{"formula": "Cu3Pt", "sg": "No. 69", "xc": "DFT (PBEsol)", "average DOS within approximately ±0.4 eV of the Fermi level [states/eV per atom]": 0.412, "shear modulus (VRH average) [GPa]": 59.96, "isotropic Young's modulus in the Voigt–Reuss–Hill (VRH) scheme [GPa]": 163.4, "Poisson's ratio (Voigt–Reuss–Hill average)": 0.362, "polycrystalline longitudinal elastic wave velocity vl [km s⁻¹]": 4.631, "polycrystalline transverse sound velocity [km s⁻¹]": 2.151}
{"formula": "TaSiC2", "sg": "No. 8", "xc": "optB88-vdW", "average DOS within approximately ±0.4 eV of the Fermi level [states/eV per atom]": 0.321}
{"formula": "Mg3Y3IrAgCu", "sg": "P3", "case": "neutral C interstitial, 27-atom cell", "xc": "hybrid DFT (HSE06)", "average DOS within approximately ±0.4 eV of the Fermi level [states/eV per atom]": 0.561}
{"formula": "Ni2Co", "sg": "No. 71", "case": "neutral vacant Co site, 27-atom supercell", "xc": "DFT (PBEsol)", "average DOS within approximately ±0.4 eV of the Fermi level [states/eV per atom]": 1.230, "electron spin polarization in an energy window around EF [%]": -62.60, "total magnetic moment per cell [μ_B]": 24.49, "largest local magnetic moment (spin contribution) [μ_B]": 1.818}